| crystal | case | method | remark | initial-state Bader charge of O (no core hole) [e] | Bader atomic charge q(O) in the core-hole final state, hole charge counted [e] | ΔN_Bader of the adsorbate (core-hole state minus ground state, overestimates charge transfer) | highest minus lowest initial-state O 1s core-level shift (CLS) among like atoms [eV] |
|---|---|---|---|---|---|---|---|
| α-cristobalite SiO2(101) slab with single (Q3) silanols at a coverage of 4.9 nm⁻² | O atom (in ClH3MoO3; bonded to H and Mo; accepting an H bond from O; one of 2 alike) of the adsorbed product of the step O-MoCl2(OH)2* + H2O → O-MoCl(OH)3* + HCl (earlier: MoCl5 binds at O-H and loses Cl as HCl, then H2O replaces the grafted group's Cl with OH, releasing HCl (twice)), 0.61 nm⁻² coverage | r2SCAN on r2SCAN+rVV10 geometries | the product may have lower forms | -1.18 | -0.76 | 0.18 | 0.18 |